DFT results

crystal & symmetry & case & theory & result \\
\hline
orthorhombic barium dysprosium copper telluride (BaDyCuTe₃) & Cmcm, No. 63 & - & the study of doping limits (r2SCAN, against HSE06's band edges) & E_C − E_F at the n-type doping limit 0.33 eV; Fermi-level limit for hole doping, measured upward from the top of the valence band -0.31 eV \\
tetragonal ordered AgIn₀.₅Al₀.₅Te₂ & I4̄, No. 82 & - & r²SCAN & cell volume per atom 32 Å^3/atom \\
trigonal Bi₄As₂Se₃ & P3̄m1, No. 164 & - & r2SCAN+rVV10 & formation energy per atom -0.2 eV/atom \\
trigonal intermetallic Fe₂Co₃Ga & P3̄m1, No. 164 & neutral Vac_Co & r²SCAN & change in net magnetic moment per vacancy -1.05 μ_B \\